Q: What does optB88-vdW//rev-vdW-DF2 give for Pt(PF3)3* → Pt(PF3)2* + PF3* over the Si-terminated (011) facet of PtSi (b < a < c) (remark: the same calculation in rev-vdW-DF2 missed its lab check)?
A: The barrier height from the adsorbed reactant to the transition state is 0.34 eV.

Task: estimate the HSE06 hybrid DFT result for polar orthorhombic (Pca21) HfO2 with Y on 6.25% of the cation sites and F on 3.12% of the anion sites (zero pressure, one Hf30Y2O62F2 SQS) (remark: not checked against measurements).
Answer: calculated Eg (counting any defect levels) 6.11 eV

Task: estimate the r2SCAN on r2SCAN+rVV10 geometries result for an F atom (bonded to C, and to Mg of the surface; one of 2 alike) of intact adsorbed CF2 on bare MgO (100) substrate (surface concentration Γ = 0.71 nm⁻²) (remark: at best metastable, as a reacted form is lower).
Answer: ground-state q_Bader(F) -0.70 e, Bader charge on F in the core-hole state, including the charge of the hole 0.02 e and increase in the adsorbate's Bader electron population with the core hole (an overestimate of the charge transfer) 0.24

Q: What does optB88-vdW on rev-vdW-DF2 geometries give for an ordered monolayer of the phosphonic acid C4H11O3P (R-PO(OH)2 → RPO3H* + H*, R = butyl, H* on a surface anion) on clean (-111) surface of monoclinic HfO2 (surface density 4.58 molecules per nm², 2 in each cell) (remark: not checked against measurements; a proton has passed between the heads, so the equation gives their average form)?
A: The ΔE_rxn per molecule (vs uncoated surface + gas, negative if favourable) is -3.23 eV.